Q: What does LDA give for B3 beryllium selenide (+1.6% biaxial strain in the (110) plane)?
A: The volume is 16.9 Å³ per atom.

Q: What does PET-OMAD-S (machine-learned potential) give for Ga4N3As (P3m1, trigonal)?
A: The volume is 13.7 Å³ per atom.